{"compound": "palmierite-type Ba₃V₂O₈", "method": "r²SCAN's bands fitted to HSE06's (with spin-orbit coupling)", "band gap of the bands used, in HSE06 with spin-orbit coupling [eV]": 5.48}
{"compound": "zinc-blende GeSi", "space_group": "F-43m", "method": "r²SCAN's bands fitted to HSE06's (with spin-orbit coupling)", "band gap of the bands used, in HSE06 with spin-orbit coupling [eV]": 1.04}
{"compound": "Cu₂ZnSiTeSe₃", "space_group": "#8", "method": "r²SCAN's bands fitted to HSE06's (with spin-orbit coupling)", "band gap of the bands used, in HSE06 with spin-orbit coupling [eV]": 1.30}
{"compound": "CsAl(SeO₄)₂", "space_group": "#147", "method": "r²SCAN's bands fitted to HSE06's (with spin-orbit coupling)", "band gap of the bands used, in HSE06 with spin-orbit coupling [eV]": 5.86}
{"compound": "CuCd₂GaTe₄", "space_group": "#121", "method": "r²SCAN's bands fitted to HSE06's (with spin-orbit coupling)", "band gap of the bands used, in HSE06 with spin-orbit coupling [eV]": 1.04}
{"compound": "BaCu₂O₂", "space_group": "#141", "method": "r²SCAN's bands fitted to HSE06's (with spin-orbit coupling)", "band gap of the bands used, in HSE06 with spin-orbit coupling [eV]": 2.70}
{"compound": "Sr₃Ga₂As₄", "space_group": "#15", "method": "r²SCAN's bands fitted to HSE06's (with spin-orbit coupling)", "band gap of the bands used, in HSE06 with spin-orbit coupling [eV]": 1.31}
{"compound": "RuGa2", "space_group": "Fddd", "method": "r²SCAN's bands fitted to HSE06's (with spin-orbit coupling)", "band gap of the bands used, in HSE06 with spin-orbit coupling [eV]": 0.60}
{"compound": "PbZrO₄", "space_group": "#13", "system": "temperature: 900, bands: hse06, carriers: electrons, doping: 19", "method": "r²SCAN's bands fitted to HSE06's (with spin-orbit coupling)", "band gap of the bands used, in HSE06 with spin-orbit coupling [eV]": 3.29}
{"compound": "ScRhTe", "space_group": "#216", "system": "temperature: 600, bands: hse06, carriers: holes, doping: 19", "method": "r²SCAN's bands fitted to HSE06's (with spin-orbit coupling)", "band gap of the bands used, in HSE06 with spin-orbit coupling [eV]": 0.91}
{"compound": "AgZn₂AlTe₄", "space_group": "#121", "method": "r²SCAN's bands fitted to HSE06's (with spin-orbit coupling)", "band gap of the bands used, in HSE06 with spin-orbit coupling [eV]": 1.98}
{"compound": "half-Heusler ThPtSn", "method": "r²SCAN's bands fitted to HSE06's (with spin-orbit coupling)", "band gap of the bands used, in HSE06 with spin-orbit coupling [eV]": 0.95}
{"compound": "MgZn₃Se₄", "space_group": "#121", "method": "r²SCAN's bands fitted to HSE06's (with spin-orbit coupling)", "band gap of the bands used, in HSE06 with spin-orbit coupling [eV]": 2.62}
{"compound": "Ga₂SnTe", "space_group": "#122", "method": "r²SCAN's bands fitted to HSE06's (with spin-orbit coupling)", "band gap of the bands used, in HSE06 with spin-orbit coupling [eV]": 0.56}
{"compound": "CdBeSe₂", "space_group": "#122", "system": "temperature: 600, bands: hse06, carriers: electrons, doping: 19", "method": "r²SCAN's bands fitted to HSE06's (with spin-orbit coupling)", "band gap of the bands used, in HSE06 with spin-orbit coupling [eV]": 2.70}
{"compound": "PbSb₂Te₄", "space_group": "#166", "method": "r²SCAN's bands fitted to HSE06's (with spin-orbit coupling)", "band gap of the bands used, in HSE06 with spin-orbit coupling [eV]": 0.16}